According to HSE06, CsSb4O6Cl (P6/mmm, No. 191) has a calculated smallest direct band-gap energy Eg,dir of 4.17 eV and a bandgap calculated with spin–orbit coupling (SOC) of 4.05 eV.
At the HSE06 level, samarium triformate (R3m, No. 160) (remark: 4f levels left out) shows a calculated smallest direct band-gap energy Eg,dir of 5.95 eV.